When a La₈AgCu₂(110) slab in C2/m (5.0-Å-thick slab) is calculated with PBEsol, the surface energy is 0.89 J/m2.
We ran rev-vdW-DF2 on the (010) surface of WGeAs in C2/m (9.8 Å film) (remark: doubtful: it includes the strain energy of another functional's geometry) and found that its surface energy is 1.93 J/m2.
When a CoNbGe₂(100) slab in P4/nmm (7.4-Å-thick slab) is calculated with PBEsol, the surface energy is 2.01 J/m2.
When a CoNiSi(110) slab in Pnma (5.9-Å-thick slab) is calculated with PBEsol, the surface energy is 2.64 J/m2.
When a FeTi₂Si₂(010) slab in C2/m (3.7-Å-thick slab) is calculated with r²SCAN+rVV10 (remark: doubtful: it includes the strain energy of another functional's geometry), the surface energy is 2.71 J/m2.
We ran PET-OMAD-S (machine-learned potential) on a Hf₂Se₃(100) slab in P2₁/m (12.7-Å-thick slab) and found that its surface energy is 0.78 J/m2.
We ran mBEEF on a TaRh₂Ni(100) slab in I4/mmm (7.7-Å-thick slab) (remark: doubtful: it includes the strain energy of another functional's geometry) and found that its surface energy is 2.47 J/m2.
When a Pt₄AuCu(101) slab in P4/mmm (10.7-Å-thick slab) is calculated with PBEsol, the surface energy is 1.86 J/m2.
We ran r²SCAN+rVV10 on an AgCd₂AlO₄(100) slab in I4̄2m (7.6-Å-thick slab) and found that its surface energy is 1.52 J/m2.
We ran HSE06 on a BeCd₄Te₅(100) slab in Imm2 (6.7-Å-thick slab) and found that its surface energy is 0.25 J/m2.
When the (010) surface of KRuPb2O6 in P21/c (12.5 Å film) is calculated with HSEsol (remark: doubtful: it includes the strain energy of another functional's geometry), the surface energy is 0.20 J/m2.
We ran HISS on a RuNi(112̄0) slab in P3m1 (7.9-Å-thick slab) (remark: doubtful: it includes the strain energy of another functional's geometry) and found that its surface energy is 2.96 J/m2.